a-In–Ga–Zn–O with cation ratio In:Ga:Zn = 1:4:1, O atom (bonded to 1 In and 2 Ga; 2.90 Å from the defect) at interstitial H (charge +1; as a hydroxyl; nearest metals Zn at 2.4 Å, Ga at 2.6 Å, In at 2.7 Å, Ga at 2.9 Å and Ga at 3.3 Å)
functional: r2SCAN
remark: such values missed their lab check; a learned potential made the glass
¹⁷O QCC (C_Q): 5.38 MHz
asymmetry parameter of the nuclear quadrupole interaction: 0.54

indium zinc oxide (amorphous, 5 In per 1 Zn), O atom (bonded to 4 In; 3.32 Å from the defect) at an O vacancy holding one H (charge +1; as H on metal; the missing O was bonded to 3 In; nearest metals In at 2.0 Å, In at 2.0 Å, In at 2.2 Å, Zn at 3.3 Å and In at 3.6 Å)
functional: LAK on r2SCAN geometries
remark: such values missed their lab check; a learned potential made the glass
¹⁷O QCC (C_Q): 2.95 MHz

a-In–Ga–Zn–O with cation ratio In:Ga:Zn = 3:2:1, O atom (bonded to 4 In; 2.53 Å from the defect) at an O vacancy holding one H (charge -1; as H on metal; the missing O was bonded to 4 In; nearest metals In at 1.9 Å, In at 2.1 Å, In at 2.4 Å, In at 2.9 Å and Ga at 3.5 Å)
functional: LAK on r2SCAN geometries
remark: such values missed their lab check; a learned potential made the glass; it may ionize in a larger cell; metals trap two of the electrons, and in HSE06 such forms are almost never as stable as charge +1
¹⁷O QCC (C_Q): 2.24 MHz

indium gallium oxide (amorphous, 1 In per 2 Ga), O atom (bonded to 2 In and 2 Ga; 3.75 Å from the defect) at interstitial H (charge +1; as a hydroxyl; nearest metals Ga at 2.4 Å, Ga at 2.5 Å, In at 3.0 Å, Ga at 3.2 Å and Ga at 3.3 Å)
functional: HSE06 on r2SCAN geometries
remark: such values missed their lab check; a learned potential made the glass; includes a lasting rearrangement of the glass
¹⁷O QCC (C_Q): -2.21 MHz